At the HSE06 with spin-orbit coupling where it matters, averaged at 300 K, over all directions level, Ag2BeSnS4 (silver beryllium tin sulfide) (I-42m) shows a ⟨mh*⟩ (HSE06) of 0.93 m_0.